Computed values

- hydrolysis of the Si–C bond in SiF3-CH2Si(OH)3 (a cluster model of SiC or SiCO) by water in aqueous solution, 3 further explicit waters, in pure water, associative path: LC-ωPBE-D3(BJ)/SMD//B3LYP-D4 (remark: this method missed its lab check) Gibbs energy barrier at 25 °C (largest rise from the reactants or any minimum reached first) 154.4 kJ/mol, log10 of the Eyring rate per bond in s⁻¹ (25 °C, in pure water) -14.3
- tin silicate model compound SiF3-OSn(OH)3 undergoing Si–O cleavage by H3PO4 in aqueous medium, 3 further explicit waters, etchant at 1 mol/L, an alternative to the lowest path found, associative path: r2SCAN-D4/SMD//B3LYP-D4 (remark: this method missed its lab check; the metal has fewer neighbors than in many solids, so may react far more easily than its film; the metal may hold too few waters; forms with a further bridge, which can be much lower, were left out) Gibbs energy barrier at 25 °C (largest rise from the reactants or any minimum reached first) 50.0 kJ/mol
- combined attack of H3PO4 and H3O⁺ on a Si(OH)3-OSiH3 cluster representing SiO2 with Si–O bond rupture in aqueous medium, 3 further explicit waters, etchant at 1 mol/L, its parts already together, associative path: r2SCAN-D4/SMD//B3LYP-D4 (remark: this method missed its lab check; a lower path may exist) Gibbs energy barrier at 25 °C (largest rise from the reactants or any minimum reached first) 72.7 kJ/mol, log10 of the Eyring rate per bond in s⁻¹ (25 °C, 1 mol/L of preassociated etchant) 0.1
- the aqueous cleavage of the Si-N bond of Si(NH2)2(OH)-NHSiH3 (a cluster model of silicon nitride) by H3PO4, no further explicit waters, etchant at 1 mol/L, associative path: ωB97M-V/C-PCM//B3LYP-D4 (remark: this method missed its lab check; probably overstates the barrier, as another protonated group would leave first; ωB97M-V's Si-N barriers are far below those from measured etch rates) Gibbs energy barrier at 25 °C (largest rise from the reactants or any minimum reached first) 35.7 kJ/mol, log10 of the Eyring rate per bond in s⁻¹ (25 °C, 1 mol/L of etchant) 6.5
- the aqueous oxidation of the Si-Sb bond of SiH2(OH)-SbH2 (a cluster model of antimony-doped silicon) by H2O2 with HCl, 3 further explicit waters, etchant at 1 mol/L, its parts already together, multistep oxidation: PBE0-D3(BJ)/SMD//B3LYP-D4 (remark: this method missed its lab check) Gibbs energy barrier at 25 °C (largest rise from the reactants or any minimum reached first) 78.9 kJ/mol, log10 of the Eyring rate per bond in s⁻¹ (25 °C, 1 mol/L of preassociated etchant) -1.0
- aqueous-phase Si–C scission by HF in the Si(OH)3-CH2SiH3 cluster model of SiC or SiCO, 3 further explicit waters, etchant at 1 mol/L, an alternative to the lowest path found, associative path: r2SCAN-D4/SMD//B3LYP-D4 (remark: this method missed its lab check) Gibbs energy barrier at 25 °C (largest rise from the reactants or any minimum reached first) 145.4 kJ/mol
- neutral Si–O bond hydrolysis in SiF3–OSiH3 (SiO2 cluster model) in water, 4 further explicit waters, in pure water, associative path: LC-ωPBE-D3(BJ)/SMD//B3LYP-D4 (remark: this method missed its lab check) Gibbs energy barrier at 25 °C (largest rise from the reactants or any minimum reached first) 38.3 kJ/mol, log10 of the Eyring rate per bond in s⁻¹ (25 °C, in pure water) 6.1
- aqueous-phase rupture of the Si–O linkage in Si(OSiH3)(OH)2-OH, a cluster mimicking SiO2, by a pair of HF molecules, 3 further explicit waters, etchant at 1 mol/L, its parts already together, an alternative to the lowest path found, associative path: ωB97M-V/C-PCM//B3LYP-D4 (remark: this method missed its lab check) Gibbs energy barrier at 25 °C (largest rise from the reactants or any minimum reached first) 71.0 kJ/mol
- aqueous-phase H2O2 oxidation of the SiH(SiH3)2-SiH3 cluster model of Si at its Si-Si bond, 1 further explicit water, etchant at 1 mol/L, multistep oxidation: PBE0-D3(BJ)/SMD//B3LYP-D4 (remark: this method missed its lab check) Gibbs energy barrier at 25 °C (largest rise from the reactants or any minimum reached first) 142.1 kJ/mol, log10 of the Eyring rate per bond in s⁻¹ (25 °C, 1 mol/L of etchant) -12.1
- rupture of the Si–N bond of Si(NHSiH3)(NH2)2-NHSiH3 (a molecular model of silicon nitride) by the HF2⁻ anion together with the NH4⁺ cation in water, 3 further explicit waters, etchant at 1 mol/L, its parts already together, an alternative to the lowest path found, associative path: LC-ωPBE-D3(BJ)/SMD//B3LYP-D4 (remark: this method missed its lab check; ωB97M-V's Si-N barriers are far below those from measured etch rates) Gibbs energy barrier at 25 °C (largest rise from the reactants or any minimum reached first) 53.4 kJ/mol
- scission of the Si–O bond of Si(CF3)(OH)2-OSiH3, a cluster model of a low-κ film or a silane monolayer, by HF together with H3O⁺ in water, 3 further explicit waters, etchant at 1 mol/L, its parts already together, associative path: LC-ωPBE-D3(BJ)/SMD//B3LYP-D4 (remark: this method missed its lab check) Gibbs energy barrier at 25 °C (largest rise from the reactants or any minimum reached first) 44.2 kJ/mol, log10 of the Eyring rate per bond in s⁻¹ (25 °C, 1 mol/L of preassociated etchant) 5.1
- the aqueous cleavage of the Si-O bond of Si(OH)-O at a corner of the cage Si4O6, whose other corners bear H (a cluster model of SiO2) by H3PO4, 3 further explicit waters, etchant at 1 mol/L, associative path: LC-ωPBE-D3(BJ)/SMD//B3LYP-D4 (remark: this method missed its lab check) Gibbs energy barrier at 25 °C (largest rise from the reactants or any minimum reached first) 53.7 kJ/mol, log10 of the Eyring rate per bond in s⁻¹ (25 °C, 1 mol/L of etchant) 3.4
- the aqueous cleavage of the Si-Si bond of SiF3-SiH3 (a cluster model of silicon) by water (helped by NH3), 3 further explicit waters, etchant at 1 mol/L, associative path: r2SCAN-D4/SMD//B3LYP-D4 (remark: this method missed its lab check) Gibbs energy barrier at 25 °C (largest rise from the reactants or any minimum reached first) 71.9 kJ/mol, log10 of the Eyring rate per bond in s⁻¹ (25 °C, 1 mol/L of etchant) 0.2
- SiH3-SiH3 as a silicon cluster model, Si-Si bond oxidized by HO2⁻(aq), 2 further explicit waters, etchant at 1 mol/L, multistep oxidation: LC-ωPBE-D3(BJ)/SMD//B3LYP-D4 (remark: this method missed its lab check) Gibbs energy barrier at 25 °C (largest rise from the reactants or any minimum reached first) 85.2 kJ/mol, log10 of the Eyring rate per bond in s⁻¹ (25 °C, 1 mol/L of etchant) -2.1
- the aqueous cleavage of the Si-O bond of Si(OSiH3)F2-OSiH3 (a cluster model of SiO2) by HF2⁻, 1 further explicit water, etchant at 1 mol/L, a second alternative to the lowest path found, associative path: DLPNO-CCSD(T)/CBS//B3LYP-D4 plus ωB97M-V/SMD solvation (remark: this method missed its lab check; with so few waters the barrier may be far off) Gibbs energy barrier at 25 °C (largest rise from the reactants or any minimum reached first) 54.3 kJ/mol
- SiH-Si + NH2O⁻ reaction in water (Si–Si cleavage, (111)-like corner of the H-capped Si10 cage), 3 further explicit waters, etchant at 1 mol/L, associative path: r2SCAN-D4/SMD//B3LYP-D4 (remark: this method missed its lab check) Gibbs energy barrier at 25 °C (largest rise from the reactants or any minimum reached first) 70.0 kJ/mol, log10 of the Eyring rate per bond in s⁻¹ (25 °C, 1 mol/L of etchant) 0.5